Calculated properties

Crystal & Space group & Case & Method & Remark & Result \\
\hline
Zn3Si & Cmmm & on the lattice of Cu3Si & r²SCAN+SOC & doubtful & mean Fermi speed 14.02 10⁵ m/s \\
InAg & Cmcm & - & DFT-PBEsol & doubtful & mean Fermi speed 10.55 10⁵ m/s \\
CdYLa2 & P4/mmm & - & DFT-HSE06 & - & mean Fermi speed 2.791 10⁵ m/s; G_Hill 23.85 GPa; modulus of elasticity (Hill average) 58.65 GPa; elastic tensor component C11 67.17 GPa; elastic tensor component C12 12.79 GPa; elastic tensor component C13 26.12 GPa \\
RhWV2 & P4/mmm & - & DFT-PBEsol & doubtful & mean Fermi speed 2.505 10⁵ m/s \\
InSnSb & P3m1 & -0.75% uniaxial strain along [0001] & LAK & doubtful & mean Fermi speed 7.412 10⁵ m/s \\
MoAg3 & Pmmm & - & SG4 & doubtful & mean Fermi speed 3.505 10⁵ m/s \\
Cu3Au-type Pt3Ti & - & - & DFT-PBEsol & - & mean Fermi speed 2.447 10⁵ m/s; direction-averaged Drude plasma frequency 2.550 eV; ρ0λ averaged over transport directions 33.98 10⁻¹⁶ Ω m² \\
Si3Sn & Pm-3m & - & TPSS & - & mean Fermi speed 10.81 10⁵ m/s \\
SnCuZr2 & P4/mmm & on the lattice of Ti2CuSn & DFT-HSE06 & doubtful & mean Fermi speed 4.389 10⁵ m/s \\
MoCo & Pm-3m & - & HLE17 & not the ground state; doubtful & mean Fermi speed 5.146 10⁵ m/s \\
AlIn2Sc & P4/mmm & - & optB88-vdW & doubtful & mean Fermi speed 5.608 10⁵ m/s \\
CuIrBa2 & R3m & at 2 GPa & r²SCAN+D3(BJ) & doubtful & mean Fermi speed 2.932 10⁵ m/s \\